{"formula": "orthorhombic NiCuAg8", "sg": "Cmmm", "case": "+3% biaxial strain parallel to (001)", "xc": "DFT-PBEsol", "frequency of the lowest Γ-point optical mode (negative values denote imaginary frequencies) [cm-1]": 56.16}